r2SCAN+rVV10 run on NF3 on clean GaAs(110), molecularly adsorbed at 0.74 per nm² (remark: at best metastable, as a reacted form is lower in r2SCAN+rVV10) finished: shortest nonbonded N···Ga distance between adsorbate N and surface Ga = 2.74 Å, largest change in fluorine-nitrogen bond length on adsorption = -0.010 Å